Task: estimate the DFT-r2SCAN result for KAg2GeF8 (P-1).
Answer: distance between the nearest germanium and fluorine atoms 1.79 Å, distance between the nearest silver and fluorine atoms 2.17 Å and distance between the nearest potassium and fluorine atoms 2.64 Å